Within harmonic transition-state theory on optB88-vdW//rev-vdW-DF2, the reaction cyclo[CH(O)CH2CH2CHCHCH]* → chd* + O* on Ru(10-15) (chd: 1,3-cyclohexadiene) (remark: the same calculation in rev-vdW-DF2 missed its lab check on barriers) is found to have a log10 of the forward rate constant in s⁻¹ at 200 °C of 10.1, a log10 of the forward rate constant in s⁻¹ at 300 °C of 10.7, a log10 of the forward rate constant in s⁻¹ at 400 °C of 11.1 and a log10 of the reverse rate constant in s⁻¹ at 300 °C, per site at unit coverages of -2.0.

the reaction cyclo[CCCH(O)CHCHCH]* + O* → cyclo[CCCCH(O)CHCH]* + OH* on Mo(321) was studied in harmonic transition-state theory on optB88-vdW//rev-vdW-DF2 (remark: the same calculation in rev-vdW-DF2 missed its lab check on barriers), where its log10(kf/s⁻¹) at 200 °C, per site at unit coverages equals -6.5, its log10(kf/s⁻¹) at 300 °C, per site at unit coverages equals -3.1, its log10(kf/s⁻¹) at 400 °C, per site at unit coverages equals -0.7 and its log10 of the reverse rate constant in s⁻¹ at 300 °C, per site at unit coverages equals 3.7.

BH* → B* + H* on Ir(211) was studied in harmonic transition-state theory on RPBE//rev-vdW-DF2 (remark: the saddle is mainly another motion than the bond's breaking), where its log10 of the forward rate constant in s⁻¹ at 200 °C equals 10.6, its log10 of the forward rate constant in s⁻¹ at 300 °C equals 11.0, its log10 of the forward rate constant in s⁻¹ at 400 °C equals 11.3 and its log10 of the reverse rate constant in s⁻¹ at 300 °C, per site at unit coverages equals 7.4.

F transfer from adsorbed SiH2F to the Si/Ti-terminated C54-TiSi2(131) surface (unit cell with a < b < c) to give SiH2* and F* was studied in harmonic transition-state theory on rev-vdW-DF2 (remark: this method missed its lab check on barriers), where its log10 of the forward rate constant in s⁻¹ at 200 °C equals 12.2, its log10 of the forward rate constant in s⁻¹ at 300 °C equals 12.3, its log10 of the forward rate constant in s⁻¹ at 400 °C equals 12.4 and its log10 of the reverse rate constant in s⁻¹ at 300 °C, per site at unit coverages equals 6.6.

the elementary step TaCl2* + * → TaCl* + Cl* on Al3Ta(110) with Al termination was studied in harmonic transition-state theory on RPBE//rev-vdW-DF2, where its log10 of the forward rate constant in s⁻¹ at 200 °C equals 5.5, its log10 of the forward rate constant in s⁻¹ at 300 °C equals 6.7, its log10 of the forward rate constant in s⁻¹ at 400 °C equals 7.5 and its log10 of the reverse rate constant in s⁻¹ at 300 °C, per site at unit coverages equals 9.1.

the reaction Al(acac)(CH3)2* → Al(CH3)2* + acac* on Rh(111) (acac: acetylacetonate) was studied in harmonic transition-state theory on rev-vdW-DF2 (remark: this method missed its lab check on barriers; a bond is so stretched that an adsorbate may be little more than its pieces), where its log10 of the forward rate constant in s⁻¹ at 200 °C equals 2.9, its log10 of the forward rate constant in s⁻¹ at 300 °C equals 4.9 and its log10 of the forward rate constant in s⁻¹ at 400 °C equals 6.4.

the reaction Ti(CH3CH(CH3)O)3N* + H* → Ti(CH3CH(CH3)O)2N* + CH3CH(CH3)OH* on N/Ti-terminated TiN(100) was studied in harmonic transition-state theory on optB88-vdW//rev-vdW-DF2 (remark: the same calculation in rev-vdW-DF2 missed its lab check on barriers; the saddle is only one stage's, and another may be higher; DFT didn't follow the whole path), where its log10(kf/s⁻¹) at 200 °C, per site at unit coverages equals -2.9, its log10(kf/s⁻¹) at 300 °C, per site at unit coverages equals -0.1, its log10(kf/s⁻¹) at 400 °C, per site at unit coverages equals 1.8 and its log10 of the reverse rate constant in s⁻¹ at 300 °C, per site at unit coverages equals 9.8.

Within harmonic transition-state theory on rev-vdW-DF2, the elementary step CH3CO* + * → CH3C* + O* on Cu(111) (remark: this method missed its lab check on barriers) is found to have a log10 of the forward rate constant in s⁻¹ at 200 °C of -5.5, a log10 of the forward rate constant in s⁻¹ at 300 °C of -2.5, a log10 of the forward rate constant in s⁻¹ at 400 °C of -0.4 and a log10 of the reverse rate constant in s⁻¹ at 300 °C, per site at unit coverages of 5.7.

Within harmonic transition-state theory on RPBE//rev-vdW-DF2, the elementary step CH3CHCH2* + * → CH3CCH2* + H* on RuAl(100) with Al termination is found to have a log10 of the forward rate constant in s⁻¹ at 200 °C of 1.3, a log10 of the forward rate constant in s⁻¹ at 300 °C of 3.3, a log10 of the forward rate constant in s⁻¹ at 400 °C of 4.7, a log10 of the reverse rate constant in s⁻¹ at 300 °C, per site at unit coverages of 4.8 and a log10 of the reactive sticking coefficient at 300 °C of -12.0.